Computed values

compound, symmetry, method, result
ilmenite-type ZnGeO₃, No. 148, r²SCAN, bulk modulus 196 GPa
CaSiN₂, No. 61, r²SCAN, shear modulus 88 GPa; Young's modulus 219 GPa